Ta in #229
functional: PBEsol
electron-phonon coupling constant λ: 0.948
electrons' mean free path at 300 K: 3.655 nm
measured: electron–phonon coupling constant 0.69 (tunnelling)

Hf3AuAl3Si2 in P-62m
functional: PBEsol
bulk modulus: 142 GPa

CaHgIn2F10 in P-1
functional: SevenNet-0 (machine-learned potential)
lowest optical phonon at the zone centre (negative if imaginary): 53.16 cm⁻¹

Pb₃Hf₂SnO₉ in #156
functional: PBEsol
hole mass (harmonic mean over directions): 0.926 m_e
shear modulus (Hill average): 61.86 GPa
Young's modulus (Hill average): 161.6 GPa
elastic constant C11: 250.6 GPa
elastic constant C12: 102.5 GPa

VMo₆ in #166
functional: vdW-DF-cx
density of states within about 0.2 eV of the Fermi level: 0.529 states/eV per atom

RbKZn₂P₂ in #164
functional: PBEsol
elastic constant C13: 10.46 GPa
elastic constant C33: 53.96 GPa
elastic constant C44: 17.40 GPa
Poisson's ratio (Hill average): 0.215
longitudinal speed of sound in a polycrystal: 4.674 km/s
transverse speed of sound in a polycrystal: 2.815 km/s

Pt₂AuCu in #123
functional: HSE06
volume: 15.1 Å³/atom

AgHgBi₂As₂ in #6
functional: PET-OMat-S (machine-learned potential)
volume: 27.0 Å³/atom